DFT results

* amorphous InGaZnO4 of low density (5.24 g/cm³), O atom (bonded to 3 In and 1 Zn; 3.44 Å from the defect) at an O vacancy (charge +2; the missing O was bonded to 1 In, 1 Ga and 1 Zn; nearest metals In at 2.2 Å, Zn at 2.2 Å, Ga at 2.8 Å, Zn at 3.1 Å and In at 3.5 Å): LAK on r²SCAN geometries (remark: such values missed their lab check; a learned potential made the glass; includes a lasting rearrangement of the glass) ¹⁷O C_Q 3.64 MHz
* amorphous In-Ga-Zn-O (In:Ga:Zn = 1:3:6), O atom (bonded to 1 Ga and 3 Zn; 3.36 Å from the defect) at interstitial H (charge -1; as a hydroxyl; nearest metals Zn at 2.5 Å, Ga at 2.5 Å, In at 2.6 Å, Zn at 2.6 Å and Zn at 2.9 Å): HSE06 on r²SCAN geometries (remark: such values missed their lab check; a learned potential made the glass; metals trap two of the electrons, and in HSE06 such forms are almost never as stable as charge +1; includes a lasting rearrangement of the glass; the sign means little, as η is near 1) ¹⁷O C_Q 1.92 MHz
* amorphous In-Ga-Zn-O (In:Ga:Zn = 2:1:1), O atom (bonded to 3 In and 1 Zn at 1.97 to 2.22 Å), defect-free, melt-quenched sample 1: LAK on r²SCAN geometries (remark: such values missed their lab check; a learned potential made the glass) ¹⁷O C_Q -1.89 MHz
* amorphous In-Ga oxide (In:Ga = 1:1), O atom (bonded to 2 In and 1 Ga at 1.83 to 2.12 Å) (the higher in coupling of 2 such), defect-free, quenched sample 4: r2SCAN meta-GGA (remark: such values missed their lab check; a learned potential made the glass) ¹⁷O C_Q 4.91 MHz, quadrupolar asymmetry 0.40
* amorphous In-Ga-Zn-O (In:Ga:Zn = 2:2:1), O atom (bonded to 1 In, 1 Ga and 2 Zn; 3.01 Å from the defect) at interstitial H (charge -1; as H on metal; nearest metals Zn at 1.6 Å, In at 2.3 Å, In at 2.6 Å, Ga at 3.4 Å and In at 3.6 Å): LAK on r²SCAN geometries (remark: such values missed their lab check; a learned potential made the glass; usually not the lowest form at this charge) ¹⁷O C_Q 2.22 MHz
* amorphous In-Ga-Zn-O (In:Ga:Zn = 4:2:3), O atom (bonded to 2 In and 1 Zn; 2.96 Å from the defect) at interstitial H (charge +1; as a hydroxyl; nearest metals In at 2.7 Å, Ga at 2.7 Å, In at 2.8 Å, In at 2.8 Å and Ga at 3.2 Å): HSE06 on r²SCAN geometries (remark: such values missed their lab check; a learned potential made the glass) ¹⁷O C_Q 5.59 MHz
* amorphous In-Ga-Zn oxide (In:Ga:Zn = 2:1:2), O atom (bonded to 1 In and 3 Zn; 3.14 Å from the defect) at interstitial H (charge -1; as H on metal; nearest metals Zn at 1.7 Å, In at 1.8 Å, In at 2.4 Å, In at 3.1 Å and Zn at 3.6 Å): LAK on r²SCAN geometries (remark: such values missed their lab check; a learned potential made the glass; usually not the lowest form at this charge; the sign means little, as η is near 1) ¹⁷O C_Q 2.44 MHz
* a-In-Zn-O (cation ratio In:Zn = 1:3), O atom (bonded to 2 In and 2 Zn; to 3 In and 2 Zn without the defect; 3.80 Å from the defect) at interstitial H (charge -1; as a hydroxyl; nearest metals Zn at 2.2 Å, Zn at 2.4 Å, Zn at 2.4 Å, In at 2.6 Å and Zn at 2.7 Å): LAK on r²SCAN geometries (remark: such values missed their lab check; a learned potential made the glass; it may ionize in a larger cell; metals trap two of the electrons, and in HSE06 such forms are almost never as stable as charge +1; includes a lasting rearrangement of the glass) ¹⁷O C_Q -1.59 MHz